First-principles data

Crystal & Symmetry & Method & Result \\
\hline
Be$_2$Zr & No. 191 & DFT (r2SCAN) & average QTAIM atomic volume of Zr 15.3 Å³; average QTAIM atomic volume of Be 8.5 Å³ \\
NaZnVO4 & I-4 & DFT (r2SCAN) & average QTAIM atomic volume of Na 9.5 Å³; average QTAIM atomic volume of Zn 11.3 Å³; average QTAIM atomic volume of V 7.6 Å³; average QTAIM atomic volume of O 18.6 Å³ \\